Simulation summary

Formula  Functional  Remark  Shortest bond from adsorbate Co to surface Al [Å]  Shortest bond from adsorbate Co to surface Co [Å]  Shortest bond from adsorbate C to surface Co [Å]  Shortest bond from adsorbate Cl to surface Co [Å]  Co-C bond length within the adsorbate [Å]  Co-H bond length within the adsorbate [Å]
Co(CH3CH(CH2)CH3)Cl adsorbed on Al/Co-terminated CoAl(110)  rev-vdW-DF2  the program warned about an electronic state  2.29  2.47  2.09  2.29  2.04  1.64